ScZr8, (10-10)-oriented slab, ~7 Å thick ({11-20} of the parent hexagonal lattice); HSE; work function: 4.27 eV
Li2AgMnCl6 (No. 1); r²SCAN; maximum local spin moment: 3.878 μ_B
Ag2SnS2Te (Cmc21), (100) surface, 6.1 Å film; HISS (remark: doubtful: it includes the strain energy of another functional's geometry); surface formation energy: 0.18 J/m^2
ScAl4N5 (Cm), neutral Al vacancy (site 1 of 4), 50-atom cell; HSE; computed energy gap between occupied and unoccupied states: 1.529 eV; net spin magnetic moment per cell: 3 μ_B; maximum local spin moment: 0.641 μ_B
JBW zeolite SiO2, neutral vacancy on the Si sublattice (V_Si) (site 2 of 2), 36-site supercell; DD-RSH-CAM; computed energy gap between occupied and unoccupied states: 8.760 eV; net spin magnetic moment per cell: 4 μ_B; maximum local spin moment: 0.782 μ_B
BaAuGa (No. 198), neutral vacancy on the Ba sublattice (V_Ba), 24-atom host supercell, chemical potentials taken from the elemental phases; HSE (remark: doubtful: it includes the strain energy of another functional's geometry); energy of formation: 2.57 eV
CaPtPdAl2 (No. 129), neutral Pt-on-Al antisite defect (Pt_Al) (4-fold site), 30-atom host supercell, chemical potentials taken from the elemental phases; HSE (remark: doubtful: it includes the strain energy of another functional's geometry); energy of formation: 0.83 eV
Co2AgCu (No. 139), (100) surface, t_film = 8.9 Å; HSE (remark: doubtful: it includes the strain energy of another functional's geometry); surface formation energy: 1.17 J/m^2
Ti5Ga2Sn (No. 69), substitutional Al on the Sn site (Al_Sn), substitution level 1/4; HSE; mean density of states in a window of roughly ±0.4 eV centred on E_F: 0.677 states/eV per atom
MgAu8Ga2 (No. 12), (001) surface, t_film = 12.4 Å; GGA-PBEsol; work function: 4.69 eV
Ni3Al2 (No. 43), substitutional Pd on the Ni site (Pd_Ni) (site 1 of 2), substitution level 1/18; r²SCAN; lattice constant a: 8.444 Å; b: 11.98 Å; unit cell dimension c: 4.632 Å; mean dopant–neighbour distance over the 12 closest atoms: 2.617 Å; volume change per atom: 1.472 %
CoNi2, (0001)-oriented slab, t_film ≈ 12 Å, surface ∥ parent {111}_cubic, outermost Ni → Fe; DFT-LDA; mean density of states in a window of roughly ±0.2 eV centred on E_F: 1.425 states/eV per atom; spin polarisation in the vicinity of the Fermi level: -63.90 %; maximum local spin moment: 2.277 μ_B
CsVSe3 (No. 20), (110) surface, t_film = 12.9 Å; HSE; work function: 4.02 eV
CaHOAt (No. 12), (010) surface, t_film = 8.3 Å; r²SCAN; ionization potential (IP): 5.83 eV
MnFe2Ni3 (No. 129), (100) surface, t_film = 3.5 Å; r²SCAN; computed energy band gap: 0.00 eV
Na2PdH6 (No. 225), (111) surface, t_film = 4.2 Å; r²SCAN; ionization potential (IP): 5.92 eV